Computed values

| Crystal | System | Theory | Remark | Transition level above valence band of Si0.75Ge0.25 (+1/0) [eV] |
|---|---|---|---|---|
| O vacancy with added F near the interface of SiO2 on Si0.75Ge0.25(001) strained to Si | 1.8 Å deep in a-SiO2, measured from interface 1 | HSE06 hybrid DFT | one site in one model; its depth differs with its charge; this method missed its lab check | 0.59 |